Simulation summary

With r²SCAN+rVV10, we obtain for orthorhombic ScPt2Si (Cmcm, #63) a mean atomic volume of 15.7 Å³ per atom.
With r²SCAN, we obtain for La3In5O12 (Ia-3d) an ε_∞ (r2SCAN) of 4.20.
Calculations on Sr8Pt7ZrTe8O48 (P312) with r²SCANh yield a net magnetic moment μ of 0.00 μB/atom.
Calculations on triclinic Ag8Cd15Al8ReO32 (P1, #1) with r²SCAN yield a K_0 of 99 GPa.
With r²SCAN, we obtain for orthorhombic La3AsN2 (Pmmn, #59) a rigidity modulus of 29 GPa and an E-modulus of 75 GPa.
With r²SCAN, we obtain for the (001) orthorhombic BaAu surface (Pnma, #62) a work function φ of 2.27 eV.
Calculations on tetragonal LaVO4 (I41/a, #88) with r²SCAN yield a rigidity modulus of 48 GPa and an E-modulus of 128 GPa.
Calculations on clinoenstatite-type MgGeO3 with r²SCAN yield an ε_∞ (r2SCAN) of 3.17.